Simulation summary

According to r2SCAN, a GaPd2U(100) slab (No. 62) (top layer U, then Ga) has a tensile surface stress averaged over directions of 1.2 N/m.